DFT results

* HfTi2Te6 in P-31m, #162: r2SCAN+rVV10 density of states within about 0.2 eV of the Fermi level 0.400 states/eV per atom
* FeB-type HfSi in Pnma, #62, +2.25% shear strain between [010] and [100]: HSE12s density of states within about 0.2 eV of the Fermi level 0.179 states/eV per atom, energy relative to the unstrained cell 4.307 meV/atom, shear stress 3.601 GPa
* ScIn2Al in P4/mmm, #123: hybrid DFT (HSE06) density of states within about 0.2 eV of the Fermi level 0.428 states/eV per atom, shear modulus (Hill average) 36.29 GPa, Young's modulus (Hill average) 93.13 GPa, elastic constant C11 131.3 GPa, elastic constant C12 41.57 GPa, elastic constant C13 44.33 GPa
* CrMoSi3C5 in R3m, #160: DFT (LDA) density of states within about 0.2 eV of the Fermi level 0.226 states/eV per atom, spin polarisation near the Fermi level 23.73 %, largest spin moment on one atom 1.890 μB